Calculated properties

When tetragonal CaGa3Mg (#119) is calculated with r²SCAN, the formation energy from the elements is -0.4 eV per atom.